tetragonal ZnPd₁₅Th₄ [P4/mmm], N interstitial (Nᵢ)
functional: r2SCAN meta-GGA
binding energy of one added N atom: -1.53 eV
volume that one added N atom takes up: 11.4 Å³
change of the cell's net moment with one N atom added: 0.00 μB